Task: estimate the optB88-vdW on rev-vdW-DF2 geometries result for an ordered monolayer of the aminosilane C16H37NSi (O-H* + R-SiMe2(NMe2) → O-SiMe2R* + HNMe2, R = dodecyl) on 4H-polytype SiC(0001) with every topmost Si atom bearing one OH (2.44 molecules per square nanometre, with 1 in the computational cell) (remark: not checked against measurements; on the hexagonally stacked one of this polytype's two terraces).
Answer: reaction energy per molecule (from the uncoated surface and the gas, negative if favourable) -1.41 eV